Compound	Symmetry	Case	Method	Remark	Harmonic frequency ω [cm^-1]
α-cristobalite SiO2(101) with 4.9 single silanols per nm²	-	band of the bend of OH bonded to Si (the higher in wavenumber of 2 such; one mode per cell) at the reacting site after the step O-SiH3* + H2O → O-SiH2(OH)* + H2 (earlier: SiH3(NiPr2) binds at O-H and loses NiPr2 as HNiPr2), 1.6 nm² cell	rev-vdW-DF2	such values missed their lab check in r2SCAN+rVV10; the product may have lower forms	1083
β-Si3N4	P63/m	B on Si's site next to C on N's site, charge +1, C1 symmetry, local vibrational mode: the 3rd highest of 3, in a phonon gap	HSE06 at r2SCAN's lattice	its lab check passed, but had no case like this	853
adsorbate-free Si(001)-(2x1)	-	band of the skeletal bend at C bonded to four Si (mixed with the C-Si stretch of SiH3 bonded to C; one mode per cell) at the reacting site after the step SiH4(g) → SiH3* + H* (at the two atoms of one dimer (bare Si and bare C)), 2.4 nm² supercell	r2SCAN+rVV10	the structure has an imaginary mode, so may not be a minimum; the product may have lower forms	746
baddeleyite-type hafnium dioxide	-	aluminum-silicon pair (Al_Hf–Si_Hf), charge -1, C1 symmetry, local vibrational mode: the 3rd highest of 3	PBEsol at r2SCAN's lattice	its lab check passed, but had no case like this; may lie within the host's longitudinal optical band	825